formula	symmetry	system	method	remark	Seebeck coefficient at 900 K and a carrier concentration of 1e+18 cm⁻³ [uV/K]	Seebeck coefficient at 900 K and a carrier concentration of 1e+19 cm⁻³ [uV/K]	Seebeck coefficient at 900 K and a carrier concentration of 1e+20 cm⁻³ [uV/K]	Seebeck coefficient at 900 K and a carrier concentration of 1e+21 cm⁻³ [uV/K]
LaMoN3	R3c	holes	r2SCAN + spin-orbit coupling	The undoped crystal's own electrons and holes change the coefficient by 10 μV/K or more up to 10¹⁸ per cm³ at 900 K, and the second set's often at heavier doping and lower temperature too. Those values hang on the gap, and on giving electrons and holes the same relaxation time. r2SCAN usually makes a gap too narrow. HSE06 gives these bands a gap of 1.91 eV	743	585	388	200
W₄Zn₃MgO₁₆	P2	free carriers (electrons)	HSE06 + spin-orbit coupling	-	-723	-524	-328	-148